Calculated properties

## the reaction chain-C6* → CCCCC* + C* on Al/Co-terminated CoAl(110), chain-C6: a chain of bare carbon atoms
harmonic transition-state theory on optB88-vdW//rev-vdW-DF2 results
remark: the same calculation in rev-vdW-DF2 missed its lab check on barriers
log10 k_f(200 °C) in s⁻¹: -3.0
log10 k_f(300 °C) in s⁻¹: -0.3
log10 k_f(400 °C) in s⁻¹: 1.6
log10 of the reverse rate constant in s⁻¹ at 300 °C, per site at unit coverages: 2.3